Compound & Space group & Functional & Remark & Enthalpy of formation [eV atom⁻¹] \\
\hline
Cu2InAlO4 & P-3m1 & PBE & - & -1.48 \\
LiSb2GaSe5 & P3m1, trigonal & PET-OMat-S (machine-learned potential) & doubtful: it includes the strain energy of another functional's geometry & -0.43 \\
MnCoPt3Ni3 & P-4m2 & revPBE & - & -0.20 \\
PbCuGdSe3 & Pnma, orthorhombic & PBE+U & - & -1.24 \\
RuCo3 & Pm-3m & MACE-MPA-0 (machine-learned potential) & - & 0.15 \\
MoSnNa2O6 & R-3, rhombohedral & PBE & doubtful: it includes the strain energy of another functional's geometry & -1.78 \\
Ti4ZnSnC2 & P-6m2 & PBEsol & - & -0.70 \\
In2B2P3As & R3m, rhombohedral & optB88-vdW & doubtful: it includes the strain energy of another functional's geometry & 0.17 \\